Simulation summary

[DFT-r2SCAN] Cu2Si2As3P (C2): ρλ along the worst axis = 19.6 ×10⁻¹⁶ Ω m²
[r2SCAN+rVV10] trigonal La₃BiS₂ (P3̄m1, trigonal): ρλ along the worst axis = 51.4 ×10⁻¹⁶ Ω m²
[r2SCAN+rVV10] monoclinic BiIn₂SbTe₄ (P2/m, monoclinic): ρλ along the worst axis = 354 ×10⁻¹⁶ Ω m²
[DFT-r2SCAN] Ag2Zn5Al (Pbam): ρλ along the worst axis = 12.1 ×10⁻¹⁶ Ω m²
[DFT-r2SCAN] tetragonal TaNb₂VN (P4/mmm, tetragonal): ρλ along the worst axis = 16.4 ×10⁻¹⁶ Ω m²
[DFT-r2SCAN] MnRh3In2 (P-3m1): ρλ along the worst axis = 23.1 ×10⁻¹⁶ Ω m², spin polarization of the current = 24 %
[DFT-r2SCAN] YSc2Pd4In (R-3m): ρλ along the worst axis = 15.9 ×10⁻¹⁶ Ω m²
[DFT-r2SCAN] tetragonal Sr₄AgZn₂ (I4/mmm, tetragonal): ρλ along the worst axis = 23.5 ×10⁻¹⁶ Ω m²
[DFT-r2SCAN] rhombohedral FeRh₄Ge₂ (R3̄m, rhombohedral): ρλ along the worst axis = 24.5 ×10⁻¹⁶ Ω m², spin polarization of the current = 72 %
[DFT-r2SCAN] orthorhombic NbPdCu₂ (Pmmn, orthorhombic): ρλ along the worst axis = 23.0 ×10⁻¹⁶ Ω m²
[DFT-r2SCAN] TiCu6Al6 (Immm): ρλ along the worst axis = 27.1 ×10⁻¹⁶ Ω m²
[DFT-r2SCAN] tetragonal Ba₂AuZn₄Ge₃ (P4̄m2, tetragonal): ρλ along the worst axis = 53.9 ×10⁻¹⁶ Ω m²